Relaxed structures from a DFT study of the aqueous cleavage of the Ge-O bond of Ge(OH)3-OGe(OH)3 (a cluster model of GeO2) by HF2⁻; no further explicit waters

They can include metastable forms and fragments. Learned potentials proposed many of the starting structures.

The reactants' complex (2 F, 2 Ge, 7 H and 7 O atoms, charge -1, singlet), relaxed in B3LYP-D4 in a continuum of water:
18
pbc="F F F"
O -1.407 1.924 -0.447
Ge -1.747 0.217 -0.117
O -3.382 -0.036 -0.73
O -1.684 -0.162 1.616
O -0.618 -0.834 -1.011
Ge 1.155 -0.973 -0.913
O 1.632 -1.53 0.705
O 1.935 0.555 -1.351
O 1.709 -2.121 -2.133
F 0.881 0.601 2.283
F 1.096 2.227 0.682
H -0.526 2.172 -0.084
H -3.681 -0.955 -0.638
H -0.798 0.064 1.985
H 1.416 -0.846 1.38
H 1.722 1.25 -0.686
H 1.29 -2.993 -2.047
H 1.006 1.439 1.507

The products' complex (2 F, 2 Ge, 7 H and 7 O atoms, charge -1, singlet), relaxed in B3LYP-D4 in a continuum of water:
18
pbc="F F F"
O 1.725 -0.384 -1.47
Ge 0.52 0.815 -1.985
O 0.924 1.386 -3.611
O 0.603 2.286 -0.991
O -1.118 0.129 -2.001
Ge -0.44 -0.61 1.773
O 1.206 -1.029 1.154
O -0.7 -0.217 3.503
O -1.798 -0.518 0.584
F -0.064 1.184 1.398
F -0.81 -2.386 2.133
H 1.355 -1.984 1.253
H 0.878 0.686 -4.282
H 0.385 2.044 -0.063
H 1.571 -0.645 -0.526
H -0.565 0.733 3.648
H -2.272 -1.366 0.568
H -1.4 -0.125 -1.085

An intermediate (2 F, 2 Ge, 7 H and 7 O atoms, charge -1, singlet), relaxed in B3LYP-D4 in a continuum of water:
18
pbc="F F F"
O -0.067 0.873 -2.321
Ge 1.232 0.11 -1.366
O 2.253 -0.896 -2.42
O 2.413 1.315 -0.81
O 0.551 -0.816 -0.042
Ge -1.081 -0.695 0.844
O -0.409 0.598 1.963
O -1.955 -0.189 -0.662
O -1.001 -2.414 1.364
F -2.683 -0.549 1.794
F 1.361 2.193 1.582
H -0.919 0.627 -1.886
H 1.735 -1.547 -2.921
H 2.117 1.72 0.034
H -1.087 0.921 2.579
H -2.875 0.047 -0.462
H -0.197 -2.814 0.996
H 0.613 1.518 1.735
